First-principles data

According to mBEEF, YLuS$_{3}$ (110) [Cmcm] (film thickness 14.3 Å) (remark: doubtful: it includes the strain energy of another functional's geometry) has a specific surface energy of 0.98 J m-2.
At the BLYP level, the (11-20) surface of LaAu2ZnGa2 [P-3m1] (8.8 Å film) shows a DOS near E$_{F}$ (about ±0.2 eV) of 0.673 states/eV per atom.
At the DFT-PBEsol level, Tl8Al [C2/m] shows an average volume per atom of 27.5 Å³/atom.
At the DFT-r2SCAN level, ZrTaCo$_{2}$Ni$_{2}$ [Imm2] shows a calculated energy gap of 0.00 eV.
At the DFT-PBEsol level, As$_{Se}$ (site 1 of 6) in Cs$_{2}$ZnP$_{2}$Se$_{6}$ [P$\bar{1}$] (on 1 of 24 sublattice sites) shows an energy of substitution of 1.63 eV.
At the DFT-r2SCAN level, Mg$_{2}$Sn$_{5}$ [P4/mbm] (remark: doubtful) shows a DOS near E$_{F}$ (about ±0.4 eV) of 0.428 states/eV per atom.
According to DFT-PBEsol, NaHClBr (010) [Cm] (film thickness 6.6 Å) has an ionisation energy of 6.56 eV.
At the HISS level, Zn$_{Al}$ (8-fold site) in NbRh$_{2}$Al$_{3}$ [P4/mmm] (on 1 of 12 sublattice sites) shows a DOS near E$_{F}$ (about ±0.4 eV) of 0.231 states/eV per atom.
At the r2SCAN+rVV10 level, Ir$_{Ta}$ (site 2 of 2) in SrTa$_{4}$O$_{11}$ [P6$_{3}$22] (on 1 of 8 sublattice sites) shows a net magnetic moment of the simulation cell (spin only) of 2 Bohr magnetons and a largest local spin magnetic moment μ$_{spin}$ of 0.932 Bohr magnetons.
According to GAM, aluminium monoxycarbide (110) [I$\bar{4}$2d] (film thickness 9.4 Å) has an electron affinity χ of 3.68 eV.
According to DFT-r2SCAN, BaAlGaB$_{2}$O$_{7}$ [R3] has an absorption edge at α = 10 μm⁻¹ of 6.830 eV, a R(589 nm) of 5.300 %, a RI at 589 nm of 1.598, an imaginary part of the refractive index at 589 nm of 0.000, a RI at 193 nm of 1.856 and an imaginary part of the refractive index at 193 nm of 0.104.
According to optB86b-vdW, a sheet of Sr2SnI6 [C2/m] (1 layer) has an electron affinity χ of 3.75 eV.
According to DFT-r2SCAN, Ta$_{3}$In (110) [P4/mmm] (film thickness 7.2 Å) has a calculated energy gap of 0.00 eV.
According to DFT-r2SCAN, the (110) surface of FeRhCoGa [F-43m] (6.2 Å film) has a mean nearest-neighbour distance of 2.488 Å, a film thickness measured between the outermost atomic centers of 4.388 Å and a closest atom–atom distance of 2.439 Å.
At the HSEsol+SOC level, MgAuZn$_{2}$ (100) [I$\bar{4}$m2] (film thickness 8.1 Å) (remark: doubtful) shows a work function Φ of 4.11 eV.
At the DFT-r2SCAN level, Tl$_{Hg}$ in Ag$_{2}$HgGeTe$_{4}$ [I$\bar{4}$] (on 1 of 4 sublattice sites) shows an energy of substitution of 0.45 eV.
According to DFT-PBEsol, Si$_{2}$CSn (100) [Fmm2] (film thickness 12.8 Å) has a specific surface energy of 1.03 J m-2.
According to DFT-HSE06, Sn$_{3}$PbSi$_{2}$ [I$\bar{4}$m2] has a calculated energy gap of 0.00 eV.
At the DFT-r2SCAN level, Ca substituting for Ba (5-fold site) in Ba2YO3F [P4/nmm] (1 in 8) shows an energy of substitution of 0.33 eV.
According to DFT-HSE06, Ni$_{2}$SeTe$_{2}$ (001) [P$\bar{1}$] (film thickness 19.9 Å) has a work function Φ of 4.88 eV.
At the HSEsol level, MoRu$_{3}$Al$_{2}$ (110) [P4/mmm] (film thickness 6.3 Å) shows a calculated energy gap of 0.00 eV.
According to r2SCAN+rVV10, Au substituting for Cu in delafossite YCuO2 [R-3m] (1 in 7) has a calculated widest band gap in the vicinity of the Fermi level of 2.841 eV and a calculated E$_{gap}$ (HOMO-LUMO) of 2.841 eV. In experiments on undoped YCuO2 (phase not stated), the optical gap is 3.5 eV.
At the MS-PBEl level, VNi$_{2}$Zn [Cmmm] shows an average volume per atom of 11.6 Å³/atom.
At the DFT-PBEsol level, K$_{2}$PbSn$_{2}$Se$_{4}$ [C2/m] (remark: doubtful) shows a harmonic mean of the directional hole effective masses of 0.259 m_e.